First-principles data

LaYRu4P4 (P4/mmm) by r²SCAN => small-sphere absorption in water over the 400–700 nm range 15 μm²/μm³, small-sphere absorption in water over the 700–1350 nm range 7.3 μm²/μm³
BaCaHfSnO6 (F-43m) by r²SCAN => 5p-projected electron count per Sn site in the occupied bands 0.9, mean energy of the filled tin 5p states measured from the valence band edge -3.84 eV, 2p-projected electron count per O site in the occupied bands 5.1, mean energy of the filled oxygen 2p states measured from the valence band edge -1.85 eV